Simulation summary

HSE06 gives neutral C in an interstitial position in tetragonal Ca2Pt4NiGe3 (#115) (30-atom cell, from the pure elements) (remark: doubtful: it includes the strain energy of another functional's geometry) a formation enthalpy of 2.4 eV.